Within ωB97X-D3(BJ), gaseous NbCl4(OtBu) (name: (tert-butoxo)tetrachloroniobium) is found to have a widest angle at niobium between Nb–Cl and Nb–O bonds of 112 deg.